DFT results

1. Zn at the coincidence interface of Ru(0001) with Si-terminated 3C-SiC(111), one solute atom per 0.76 nm², matched at 4:3 surface cells, rotated by 30°, SiC strained by 1.4% and 1.4%: RPBE (remark: the same calculation in r2SCAN missed its lab check; an idealized interface, with no sites tried inside the SiC; includes a transfer of charge that parted faces wouldn't have) Rice-Wang change in the work of separation per solute atom (negative if embrittling) (solute on the SiC fracture surface) -0.94 eV
2. chlorine-passivated Si(100)-2×1 surface with a single Cl on every dimer atom, C atom (bonded to H, C and N; one of 2 alike) of intact adsorbed 1,3-dimethylimidazol-2-ylidene, adsorbed at an areal density of 0.85/nm²: r2SCAN+rVV10 (remark: a bond of the surface opens) bond length C-H 1.08 Å, bond length C-C 1.36 Å, bond length C-N 1.37 Å, height above the adsorbate-free surface's top heavy atom 2.2 Å
3. F/NH-terminated β-Si<sub>3</sub>N<sub>4</sub>(0001) (6.0 F/nm², 6.0 NH/nm²) after adsorption of 5.3 HF/nm², surface area of 1.50 nm² per cell: r2SCAN+rVV10 (remark: a rebuilt layer, which a real surface needn't reach) mean Bader charge before the modification (lifted surface Si bonded to 1 F of the added atoms) 3.27 e, mean Bader charge after the modification (lifted surface Si bonded to 1 F of the added atoms) 3.30 e, mean length of the intact back bonds to N before the modification (lifted surface Si bonded to 1 F of the added atoms) 1.704 Å, mean length of the intact back bonds to N after the modification (lifted surface Si bonded to 1 F of the added atoms) 1.709 Å
4. monoclinic (P21/c) HfO2 with Ce on 12.5% of the cation sites, clamped to the polar phase's (111) plane at +2% biaxial strain, in its own lowest orientation, one quasi-random Hf28Ce4O64 cell: r2SCAN (remark: not checked against measurements) mean static permittivity (at fixed strain) 21.1, static permittivity normal to the film (at fixed strain, with its long axis at about 55° to the film's normal, its twofold axis at about 55° to the film's normal and the normal within its obtuse angle) 22.0, mean optical permittivity 4.97, lowest principal static permittivity (at fixed strain) 18.2, middle principal static permittivity (at fixed strain) 21.9, highest principal static permittivity (at fixed strain) 23.1
5. monoclinic HfO2 (space group P21/c), Ta on Hf's site, charge 0, spin 1/2, about C1 symmetry, nucleus: O with 2 Hf at 2.04 to 2.14 Å and 1 Ta at 2.05 Å, 2.05 Å from the atom with the most spin: r2SCAN on HSE06 geometries (remark: the sign means little, as η is near 1) quadrupole coupling eQVzz/h of ¹⁷O -1.33 MHz
6. loss of one H atom from adsorbed Si<sub>2</sub>H<sub>6</sub> to the Rh(111) surface, leaving SiH<sub>3</sub>SiH<sub>2</sub>* and H*, at a chlorine precoverage of 4.0 atoms per nm², in-plane cell area 1.01 nm²: optB88-vdW//rev-vdW-DF2 (remark: not checked against measurements; it may split as it lands; a bond is so stretched that an adsorbate may be little more than its pieces; an adsorbed state may be short-lived) reaction energy (each species adsorbed separately) -2.75 eV
7. a-GaZnO (Ga:Zn = 1:5), O atom (neighbours Zn at 1.95 Å (which has 4 O), Zn at 1.97 Å (4 O), Zn at 1.97 Å (4 O), Zn at 2.00 Å (4 O)), defect-free, melt-quenched sample 2: r2SCAN ΔSCF (remark: not checked against measurements; a learned potential made the glass) core-level O 1s binding-energy shift (relative to its element's mean in the defect-free film) -0.26 eV
8. reaction AlH(CH<sub>3</sub>)<sub>2</sub>Br* + TaBr<sub>4</sub>* → Al(CH<sub>3</sub>)<sub>2</sub>Br* + TaHBr<sub>4</sub>* on the Al-terminated Al<sub>3</sub>Ta(110) surface: rev-vdW-DF2 (remark: close to its periodic image, so may depend on the cell's size; the barrier may be too low, as DFT didn't follow the whole path; a much lower path may exist) Al-H distance in the transition state (breaking bond) 2.81 Å, H-Ta distance in the transition state (forming bond) 2.34 Å, magnitude of the transition state's imaginary frequency (rigid slab) 1000 cm-1, net Bader charge on the adsorbate in the transition state -3.16 e, zero-point correction to the forward barrier -0.06 eV
9. a-GaZnO (Ga:Zn = 1:1), Zn atom (bonded to 4 O; 2.67 Å from the defect) at interstitial H (charge -1; as a hydroxyl; nearest metals Ga at 2.2 Å, Ga at 2.4 Å, Zn at 2.4 Å, Zn at 2.6 Å and Zn at 2.7 Å): LAK on r2SCAN geometries (remark: such values missed their lab check; a learned potential made the glass; metals trap two of the electrons, and in HSE06 such forms are almost never as stable as charge +1; includes a lasting rearrangement of the glass) quadrupole coupling C_Q of ⁶⁷Zn 19.5 MHz
10. Mo at the Σ5 (210)[001] symmetric tilt grain boundary in fcc Ir, replacing Ir, 6.05 solute atoms per nm²: LAK + Landauer transport (remark: the same calculation in r2SCAN missed its lab check on pure metals' clean boundaries; may not be converged) specific resistance added to the clean boundary's 0.575 fΩ m², specific resistance 1.06 fΩ m², mean electron reflection probability 68.2 %, Landauer conductance per area 0.6432 ×10¹⁵ S/m²
11. cubic boron nitride, nitrogen on the boron site, charge 0, atom: B with 4 N at 1.46 to 1.59 Å, 2.9 Å from the defect: PBEsol ΔSCF on r2SCAN geometries (remark: such values missed their lab check, which had only other elements) core-level B 1s binding-energy shift (relative to the perfect crystal) -0.69 eV
12. O-transfer step from adsorbed COOH to the Ru(0001) surface, COOH* → COH* + O*: rev-vdW-DF2 O-C distance in the transition state (breaking bond) 1.81 Å, magnitude of the transition state's imaginary frequency (rigid slab) 536 cm-1, net Bader charge on the adsorbate in the transition state -0.84 e, zero-point correction to the forward barrier -0.09 eV
13. amorphous Al<sub>2</sub>O<sub>3</sub> film surface with an areal OH density of 7.2/nm², reaction [C5HF6O2]* + MoO2Cl2 → Cl* + [C5HF6O2]MoO2Cl at a full inhibitor layer of hexafluoroacetylacetone (enol) (bound by Hhfac + OH* → C5HO2F6* + H2O; 2.7 per nm²), less one molecule per cell,, cell footprint 1.11 nm², gas pressure set to 10 Pa: transition-state theory on r2SCAN+rVV10 (remark: not checked against measurements; from a constrained structure, not a true saddle; one patch of a glass that a learned potential made; the constraint may raise the top; the products lie above the transition state; the slab has a lower form; with estimated vibrations) log10 of the net rate per site in s⁻¹, ignoring competing reactions (250 °C) -7.3, log10 of the net rate per site in s⁻¹, ignoring competing reactions (400 °C) -6.3, log10 of the net rate per site in s⁻¹, ignoring competing reactions (550 °C) -5.6
14. cobalt metal (Co) (space group P6<sub>3</sub>/mmc), alternating A- and B-type close-packed steps on the (0001) surface, vicinal (01-14), 4.2 Å terraces, step height 1 ML, no reconstruction, avg. of 2 alternating steps, avg. over Co sites with CN = 7 for r<sub>cut</sub> = 2.92 Å: PBEsol outward displacement from the bulk site (normal to the vicinal surface) -0.11 Å, mean change in its bond lengths from the bulk -2.0 %, centre of its occupied d states (relative to the Fermi level) -2.01 eV, atomic magnetic moment 1.81 μB
15. aqueous oxidation of the Ge-H bond of GeH(GeH3)2-H (a cluster model of germanium) by H2O2 with F⁻, 3 more explicit waters, c(etchant) = 1 mol/L, etchant preassembled, oxidation in one step: LC-ωPBE-D3(BJ)/SMD//B3LYP-D4 (remark: this method missed its lab check; B3LYP-D4 and ωB97M-V disagree, so the saddle may be misplaced; ωB97M-V's barriers for Ge and SiGe are far above those from measured etch rates) Gibbs energy barrier at 25 °C (largest rise from the reactants or any minimum reached first) 184.4 kJ/mol, log10 of the Eyring rate per bond in s⁻¹ (25 °C, 1 mol/L of preassociated etchant) -19.5
16. germanium (Ge) (space group Fd-3m), (111)[11-2] shear at a constant hydrostatic pressure of 4 GPa, other stress components relaxed, stress and strain relative to the hydrostatic state: HSE06 on r2SCAN geometries (remark: on a coarse k-mesh that may miss the band edges) band gap (at r2SCAN's highest stress) 0.00 eV